{"formula": "polar orthorhombic (Pca21) HfO2 with Gd on 12.5% of the cation sites and F on 6.25% of the anion sites", "case": "stress-free, one quasi-random Hf28Gd4O60F4 cell, single domain, axis 1 the long one and 3 along the polarization as counted from fluorite", "xc": "PBEsol", "remark": "not checked against measurements", "stiffness matrix element C44 [GPa]": 81, "stiffness matrix element C55 [GPa]": 82, "stiffness matrix element C66 [GPa]": 115}
{"formula": "Ti", "sg": "P63/mmc", "case": "Fe on Ti's site", "xc": "PBEsol on r²SCAN geometries", "remark": "not checked against measurements", "heat of solution of Fe from bulk iron [eV]": 0.49}
{"formula": "2H-AlN", "case": "defect pair of a Li-for-Al substitution and a Li-for-Al substitution (Li_Al–Li_Al), charge -1, spin 1/2, about C1 symmetry, nucleus: N with 1 N at 1.40 Å, 2 Al at 1.93 to 1.94 Å and 1 Li at 2.03 Å, 1.4 Å from the atom with the most spin", "xc": "HSE06", "remark": "the ground state is unsure", "¹⁴N isotropic hyperfine coupling constant [MHz]": 15.5, "¹⁴N dipolar HFCC A_dip (A∥ = A_iso + 2A_dip) [MHz]": 19.9, "site spin magnetisation (Voronoi-cell integration) [electrons]": 0.381, "local s-channel spin population (PAW-sphere projection) [electrons]": 0.010, "PAW-sphere p spin population of the atom [electrons]": 0.249}
{"formula": "H occupying an interstitial site under the Al-terminated (110) surface of gamma-TiAl", "case": "indices of the four-atom cell, the most weakly bound atom of an adsorbed layer of 10.2 H atoms/nm² (7 per cell), with the others left on the surface, most stable site 2.15 to 5 Å deep", "xc": "rev-vdW-DF2", "remark": "this method missed its lab check on pure metals", "ΔE vs. H(ads) [eV]": 0.17}
{"formula": "the reaction Rh(hfac)(CO)2* → Rh(CO)2* + hfac* on Rh(111) precovered with 2.5 I per nm²", "case": "1.57 nm² cell, hfac: hexafluoroacetylacetonate", "xc": "harmonic transition-state theory on RPBE//rev-vdW-DF2", "remark": "the barrier may be too high, as the path starts above the reactants' lowest state; the reactant is unbound in this method, so this means little", "log10 of the rate constant of the forward reaction in s⁻¹ at 200 °C": 5.6, "log10 of the rate constant of the forward reaction in s⁻¹ at 300 °C": 7.1, "log10 of the rate constant of the forward reaction in s⁻¹ at 400 °C": 8.1}
{"formula": "bare Ru(0001)", "case": "band of the skeletal bend at CH bonded to two C and Ru (mixed with the bend of CH bonded to two C and Ru; skeletal bend at Ru bonded to two C and 9 Ru; the higher in wavenumber of 2 such; one mode per cell) at the reacting site after the step C5H5* → C5H4* + H* (earlier: Cp is adsorbed alone), 1.0 nm² cell", "xc": "r²SCAN+rVV10", "remark": "not checked against measurements; the product may have lower forms", "integrated IR absorption intensity per cell, polarised along the surface normal [km/mol]": 0.0}
{"formula": "OH-terminated α-cristobalite SiO₂(101) with 4.9 single Si-OH groups per nm²", "case": "band of the wag of NH2 bonded to Hf (one mode per cell) at the reacting site after the step O-HfI3* + NH3 → O-HfI2(NH2)* + HI (earlier: HfI4 binds at O-H and loses I as HI), cell covering 1.6 square nanometres", "xc": "r²SCAN+rVV10", "remark": "such values missed their lab check in r2SCAN+rVV10; the product may have lower forms; less sure, as it couples to atoms that were held", "ω_harm [cm-1]": 514, "harmonic frequency with H replaced by D [cm-1]": 399}
{"formula": "nitrogen on the oxygen site with added fluorine near the interface of a-HfO₂ on a-In₂O₃", "case": "in the amorphous In₂O₃, 2.3 Å away from interface 1", "xc": "HISS", "remark": "one site in one model; includes a wider rearrangement of the stack; not checked against measurements", "fluorine binding energy (positive when bound, relative to the free atom) for a charge-conserving reaction at q = +4 [eV]": 5.33, "fluorine binding energy (positive when bound, relative to the free atom) for a charge-conserving reaction at q = +3 [eV]": 5.87, "energy released on binding a free F atom, with the Fermi level at the conduction-band minimum of amorphous In₂O₃ [eV]": 4.09}
{"formula": "B₄C", "sg": "Cm", "case": "Mn interstitial defect (Mnᵢ), under the most favourable growth conditions for the dopant, Δμ_Mn = -0.91 eV relative to the elemental phase", "xc": "r²SCAN with HSE06 band edges", "remark": "a lower state may be missing; not checked against measurements", "E_form (EF at midgap) [eV]": 4.97}
{"formula": "Si(111), with one H on each top Si atom", "case": "etch step (*Si)GeF3 → *SiF + GeF2(g) (GeF2 leaving), 1.15 nm² cell", "xc": "r²SCAN+rVV10", "remark": "this method missed its lab check on desorption", "ΔEr (final state: separated products) [eV]": 0.45}
{"formula": "alpha-Al₂O₃", "sg": "R3̄c", "case": "defect pair of a Ga-for-Al substitution and a Mg-for-Al substitution (Ga_Al–Mg_Al), charge +1, spin 1, about C1 symmetry, nucleus: Mg with 6 O at 1.94 to 2.34 Å, part of the defect, 2.34 Å from the atom with the most spin", "xc": "HSE06", "remark": "the isotropic part lacks core polarization", "smallest-magnitude principal value of the ²⁵Mg hyperfine tensor [MHz]": 0.57, "²⁵Mg A-tensor eigenvalue ranked second by absolute value [MHz]": 1.42, "largest-magnitude ²⁵Mg A-tensor eigenvalue [MHz]": 1.47}
{"formula": "free-standing (001) slab of tetragonal (P42/nmc) ZrO₂ with 4 cation layers", "case": "H₂O adsorbed on both surfaces at 2 per 26 Å² each, indexed to lattice parameters 3.6, 3.6 and 5.2 Å", "xc": "LDA on r²SCAN+rVV10 geometries", "remark": "the same calculation in r2SCAN+rVV10 missed its lab check; it may have no barrier to the lower form; only metastable", "surface energy σ (mean of both faces, relative to the crystal and free H2O at 0 K) [J m-2]": -0.4, "ΔE_ads per H₂O vs. the bare slab (exothermic if negative) [eV]": -1.632}
{"formula": "gaseous W(CO)4(NCMe)", "case": "name: (acetonitrile)tetracarbonyltungsten", "xc": "B2GP-PLYP-D3(BJ)//ωB97X-D3(BJ)", "remark": "not checked against measurements", "vertical ionization energy [eV]": 7.98, "adiabatic IE [eV]": 7.24, "VEA [eV]": 0.79, "first VDE of the corresponding monoanion [eV]": 2.06}
{"formula": "carbon on the oxygen site with added hydrogen near the interface of a-SiO₂ on a-InGaZnO₄", "case": "in the amorphous InGaZnO₄, 1.7 Å away from interface 1", "xc": "r2SCAN", "remark": "one site in one model; the passivant doesn't stay bonded at the defect; its depth differs with its charge; this method missed its lab check", "O–H separation at charge state +7 [Å]": 0.969, "oxygen–hydrogen harmonic stretching wavenumber, charge state +7 [cm-1]": 3694, "anharmonic O-H stretch wavenumber, charge state +7 [cm-1]": 3512, "harmonic O-D bond-stretching wavenumber, charge state q = +7 [cm-1]": 2689, "O-D local vibrational mode (LVM) frequency with anharmonic correction, charge state +7 [cm-1]": 2592}
{"formula": "non-crystalline HfO₂ carrying 6.7 fluorine atoms per nm² of surface", "case": "F atom (bonded to Si) of intact adsorbed SiF4, areal coverage of 0.84 per square nanometer", "xc": "r²SCAN+rVV10", "remark": "one small patch, and a learned potential made the glass; the surface is metastable, as it has a lower form; a bond of the surface opens", "interatomic distance between bonded F and Si atoms [Å]": 1.58, "Δz above the uppermost heavy atom of the adsorbate-free surface [Å]": 0.1}
{"formula": "near-interface O_i at the GaN(0001)/Al₂O₃ interface", "case": "interface 1: Ga-polar GaN (0001) vs. amorphous Al₂O₃, site 3.8 Å inside the Al₂O₃, bonded to 2 Al + 1 O when charged 0, to 3 Al when charged -2", "xc": "r2SCAN", "remark": "one site in one model; the same calculation in HSE06 missed its lab check", "energy of the 0/-2 transition level relative to the valence-band edge of GaN [eV]": 0.51}
{"formula": "defective BaZrO₃ in the perovskite structure with 1 O vacancy and 1 Zr-site Ca per 8 f.u.", "case": "min-energy config. found, stress = 0, SG Pm, axes apc ≤ bpc ≤ cpc", "xc": "PBEsol on r²SCAN+rVV10 geometries", "remark": "this method missed its lab check", "optical dielectric constant along the a axis": 4.75, "bb component of the electronic dielectric tensor": 4.73, "c-axis electronic dielectric constant": 4.77}
{"formula": "MnCl₂(101̄4)", "case": "reaction MnBr2* → Mn vacancy + MnBr2(g) at a top Mn atom (originally bonded to 5 Cl), simulation cell with a 1.58 nm² cross-section parallel to the surface", "xc": "rev-vdW-DF2//r²SCAN+rVV10", "remark": "not checked against measurements", "etch product desorption energy [eV]": 2.32}
{"formula": "rhombohedral LaAlO₃", "sg": "R3̄c", "case": "defect pair of a N-for-O substitution and a N-for-O substitution (N_O–N_O), charge +2, C1 symmetry, local vibrational mode: the only one, mainly a stretch of N-N", "xc": "RPBE at r²SCAN's lattice", "remark": "its lab check passed, but had no case like this", "harmonic vibrational wavenumber [cm-1]": 1354}
{"formula": "a-Al₂O₃/(2̄01) β-Ga₂O₃ heterostructure", "case": "O vacancy (charge 0; 1.0 Å into the amorphous Al2O3 from the interface; nearest its centre are Al at 1.4 Å, Al at 1.7 Å and Al at 1.9 Å) in a stack", "xc": "PBEsol on HSE06 geometries", "remark": "atoms' shifts narrowly missed their lab check; one small model of the interface; the glass has partly ordered", "initial-state Al 2p XPS shift produced by the defect at a single atomic site 1.4 Å from its center [eV]": 0.06, "initial-state Al 2p XPS shift produced by the defect at a single atomic site 1.7 Å from its center [eV]": 0.14, "initial-state Al 2p XPS shift produced by the defect at a single atomic site 1.9 Å from its center [eV]": 0.34, "initial-state contribution to the defect-induced O 1s binding-energy shift ΔEB of an individual atom 2.5 Å from the defect center (algebraically lower of 2 distinct shifts at that distance) [eV]": 0.04, "initial-state O 1s BE shift due to the defect for the atom with the higher of 2 distinct values 2.5 Å from its center [eV]": 0.33, "initial-state contribution to the defect-induced O 1s binding-energy shift ΔEB of an individual atom 2.6 Å from the defect center (algebraically lower of 2 distinct shifts at that distance) [eV]": 0.10}
{"formula": "a-In–Ga–Zn–O with cation ratio In:Ga:Zn = 3:2:1", "case": "Zn atom (bonded to 5 O; 2.35 Å from the defect) at interstitial H (charge -1; as a hydroxyl; nearest metals Zn at 2.2 Å, Zn at 2.4 Å, Zn at 2.5 Å, In at 3.0 Å and In at 3.1 Å)", "xc": "HSE06 on r²SCAN geometries", "remark": "such values missed their lab check; a learned potential made the glass; the structure isn't a minimum in HSE06; it may ionize in a larger cell; metals trap two of the electrons, and in HSE06 such forms are almost never as stable as charge +1", "⁶⁷Zn C_Q [MHz]": 16.1}
{"formula": "TaN(001)/a-Al₂O₃/TaN(001) stack", "case": "Al atom (bonded to 4 O at 1.78 to 1.90 Å and 1 N at 1.95 Å; 2.4 Å into the amorphous Al2O3 from the electrode's outer plane) in a stack", "xc": "r²SCAN ΔSCF", "remark": "atoms' shifts narrowly missed their lab check; one small model of the interface; the stack has a lower, rebuilt form; the shift's zero is unsure by a few tenths of an eV; the frozen core made Al's shifts 12% off in test molecules", "core-level shift (CLS) of Al 2p from its mean binding energy in amorphous Al₂O₃ between 3 and 5.5 Å from the metal [eV]": -0.23}
{"formula": "amorphous In-Zn oxide (In:Zn = 5:1)", "case": "Zn atom (neighbours O at 1.96, 1.96, 1.96 and 2.03 Å; nearest metal In at 3.07 Å; 2.4 Å from the defect) at interstitial H (charge +1; as a hydroxyl; nearest metals Zn at 2.4 Å, In at 2.6 Å, In at 2.7 Å, In at 2.8 Å and Zn at 2.8 Å)", "xc": "HSE06 ΔSCF on r²SCAN geometries", "remark": "not checked against measurements; a learned potential made the glass; without the cell's charged background, about 0.2 eV higher per unit of positive charge", "Zn 2p BE shift vs. mean Zn BE of the defect-free film [eV]": 0.27}
{"formula": "a-In-Sc-O (In:Sc = 5:1) containing an H_i defect", "xc": "r2SCAN", "remark": "a learned potential made the glass; not checked against measurements; some of its traps are shallow in r2SCAN, and may ionise in a larger cell", "site-to-site standard deviation of the energy difference between the OH configuration with two adjacent trapped electrons and the hydride configuration (q = -1) [eV]": 0.45}
{"formula": "polar orthorhombic ZrO₂ (space group 29) with cation-site La at 6.25% and compensating O vacancies on 1.56% of the O sublattice", "case": "ε = -2% (biaxial), (111) film, Zr₃₀La₂O₆₃ SQS supercell, uniform P reversal, oxygen moving across the cation planes via a Pbcm structure", "xc": "PBEsol", "remark": "not checked against measurements", "ferroelectric switching energy barrier [meV per formula unit]": 117.3, "reaction energy of polarization switching, E_final − E_initial, without dopant rearrangement [meV per formula unit]": 11.2, "spontaneous polarization Ps (half the switched charge along c) [μC/cm2]": 64.9}
{"formula": "bulk AlAs (F-43m) in which Ge substitutes for 6.25% of the Al (N_Ge = 1.4×10²¹ cm⁻³)", "case": "periodic dopants in the neutral charge state, lattice vectors of the r2SCAN-relaxed undoped host, spin-orbit effects omitted", "xc": "LAK on r²SCAN geometries", "remark": "not checked against measurements", "calculated EC − EV of the undoped host [eV]": 2.167}
{"formula": "a-GaZnO (Ga:Zn = 2:1)", "case": "O atom (neighbours Ga at 1.85 Å (which has 5 O), Zn at 1.88 Å (4 O), Zn at 1.95 Å (4 O)), quenched structure 7, no defects", "xc": "r2SCAN", "remark": "not checked against measurements; a learned potential made the glass", "initial-state O 1s core-level binding energy shift relative to the O average in the defect-free film [eV]": -0.72}
{"formula": "InGaZnO₄", "sg": "P2/m", "case": "defect pair of the O vacancy and the O vacancy (V_O–V_O), Ga and Zn ordered in rows, charge +1, spin 1/2, on the O site with 3 In and 1 Zn at a mean 2.12 Å and the O site with 3 In and 1 Zn at a mean 2.12 Å, about C2h symmetry, nucleus: Zn with 4 O at 1.93 to 2.17 Å, 3.75 Å from the atom with the most spin, mean of 2 alike", "xc": "HSE06", "remark": "this charge is never the stable one; the isotropic part lacks core polarization", "a_iso(⁶⁷Zn) [MHz]": 17.1, "Zn-67 anisotropic HFCC A_dip (A∥ = A_iso + 2A_dip) [MHz]": 2.08}
{"formula": "β-Ga₂O₃", "sg": "C2/m", "case": "Mo-for-Ga substitution (Mo_Ga), charge +1, spin 1, on the Ga site with 6 O at a mean 2.00 Å, about C1 symmetry, nucleus: Mo with 6 O at 1.94 to 2.11 Å, part of the defect and with the most spin", "xc": "PBEsol on HSE06 geometries", "remark": "not checked against measurements", "⁹⁵Mo nuclear quadrupole coupling constant [MHz]": 6.49}
{"formula": "a-In–Ga–Zn–O with cation ratio In:Ga:Zn = 2:3:1", "case": "O atom (bonded to 3 Ga; 3.74 Å from the defect) at an O vacancy with one H 2.0 Å away (charge -1; as H on metal; the missing O was bonded to 1 In and 2 Ga; the metals nearest to the vacant site are In at 1.5 Å, Ga at 2.0 Å, Ga at 2.6 Å, Zn at 3.3 Å and Ga at 3.4 Å)", "xc": "r2SCAN", "remark": "such values missed their lab check; a learned potential made the glass; it may ionize in a larger cell; metals trap two of the electrons, and in HSE06 such forms are almost never as stable as charge +1", "¹⁷O QCC (C_Q) [MHz]": 4.82, "EFG tensor asymmetry": 0.37}
{"formula": "initially bare Al(111), then modified (added O: 10.9 per nm²)", "case": "recoil ejection of O from the surface, kick along the outward normal to the O atom, which has 3 O-Al bonds to the surface and lies 0.02 Å below the highest atom, 0.83 nm² cell at 0 K, one trajectory after a recoil of 10.81 eV", "xc": "r²SCAN molecular dynamics", "oxygen height increase Δh at 4.82 fs [Å]": 0.54, "oxygen height increase Δh at 10.29 fs [Å]": 1.07, "oxygen height increase Δh at 15.91 fs [Å]": 1.51, "oxygen height increase Δh at 24.4 fs [Å]": 2.04, "oxygen height increase Δh at 34.61 fs [Å]": 2.57, "oxygen height increase Δh at 44.48 fs [Å]": 3.01}
{"formula": "a-InGaO (In:Ga = 1:1)", "case": "In atom (bonded to 5 O; 3.61 Å from the defect) at interstitial H (charge -1; as H on metal; nearest metals Ga at 1.7 Å, In at 1.8 Å, Ga at 2.7 Å, In at 3.1 Å and Ga at 3.3 Å)", "xc": "HSE06 on r²SCAN geometries", "remark": "such values missed their lab check, which had only other elements; a learned potential made the glass; usually not the lowest form at this charge; includes a lasting rearrangement of the glass", "¹¹⁵In C_Q [MHz]": -252}